Simulation summary

C3Cr2Nb4 (P-3m1, No. 164) by r2SCAN (remark: doubtful) -> electronic DOS in a window of about ±0.2 eV centered on the Fermi energy 0.618 states/eV per atom
cubic boron monoarsenide by WC -> theoretical minimum direct band gap 3.332 eV [lab value: smallest direct gap = 4.12 eV (298 K, ellipsometry)]
Al2AsP (P-4m2, No. 115) by r2SCAN -> theoretical band gap 1.6 eV
C (carbon) (R-3m, No. 166), +2% biaxial strain in the (0001) plane by rev-vdW-DF2 (remark: without LO-TO splitting) -> highest optical phonon frequency at Γ 1464 1/cm [lab value: unstrained C (diamond, Fd-3m): highest zone-centre phonon = 1332 cm⁻¹ (single crystal, Raman)]
1T-stannic selenide, +2% biaxial strain in the (0001) plane, other dimensions held by LDA+SOC (remark: doubtful: the gap is so narrow that the bands may be crossed or inverted) -> theoretical minimum direct band gap 0.279 eV [lab value: unstrained SnSe2 (CdI2 type, P-3m1): smallest direct gap = 1.62 eV (single crystal, 300 K, forbidden direct transitions, optical absorption edge)]
S9SeSn4V (P3m1, No. 156), -2.4% biaxial strain in the (0001) plane by PBE+D3(BJ) -> electronic DOS in a window of about ±0.4 eV centered on the Fermi energy 0.156 states/eV per atom, near-EF spin polarization 75.25 %, maximum local spin moment 1.163 μ_B, E_strained − E_unstrained 12.17 meV per atom, direction-averaged in-plane stress σip (positive for tension) -3.927 GPa
O9Pb3Ti2Zr (Pmm2, No. 25), +1% biaxial strain in the (100) plane by r2SCAN -> a-axis lattice constant 3.949 Å, length of lattice vector b 11.95 Å, c lattice constant 4.365 Å, density 7.681 g/cc, average nearest-neighbor distance 2.025 Å, shortest Pb–neighbor distance in the first coordination shell 2.486 Å
Ag3CuI4 (R-3m) by PBE -> a-axis lattice constant 4.261 Å, c lattice constant 42.38 Å, density 6.690 g/cc, average nearest-neighbor distance 3.006 Å